Computed values

Co2ScSi2Ti (space group P21/m), (101)-oriented surface
functional: DFT-r2SCAN
E_ad (intact N2, r2SCAN): -1.27 eV

CuNi12TaZn2 (space group I4/mmm), (111)-oriented surface
functional: DFT-r2SCAN
E_ad (intact N2, r2SCAN): -0.75 eV

Si2ThY (space group C2/c), (001)-oriented surface
functional: DFT-r2SCAN
E_ad (intact N2, r2SCAN): -1.18 eV

AlC4Ru12Zr3 (space group P4/mmm), (100)-oriented surface
functional: DFT-r2SCAN
E_ad (intact N2, r2SCAN): -2.15 eV

Al2Ru3Zr (space group Cmmm), (311)-oriented surface
functional: DFT-r2SCAN
E_ad (intact N2, r2SCAN): -1.28 eV

Al4La (space group Imma), (121)-oriented surface
functional: DFT-r2SCAN
E_ad (intact N2, r2SCAN): -0.90 eV

Al4Hf2OsRu5 (space group P-3m1), (11-20)-oriented surface
functional: DFT-r2SCAN
E_ad (intact N2, r2SCAN): -1.24 eV

Si3Y2 (space group Cmcm), (131)-oriented surface
functional: DFT-r2SCAN
E_ad (intact N2, r2SCAN): -0.42 eV

Al2OsRu2Ti (space group P-3m1), (11-20)-oriented surface
functional: DFT-r2SCAN
E_ad (intact N2, r2SCAN): -1.65 eV

B2Co2MoW (space group Pmn21), (120)-oriented surface
functional: DFT-r2SCAN
E_ad (intact N2, r2SCAN): -0.83 eV

Ce2N3Zr (space group P-3m1), (10-12)-oriented surface
functional: DFT-r2SCAN
E_ad (intact N2, r2SCAN): -0.60 eV

C4NTi3W2 (space group R-3m), (01-12)-oriented surface
functional: DFT-r2SCAN
E_ad (intact N2, r2SCAN): -1.21 eV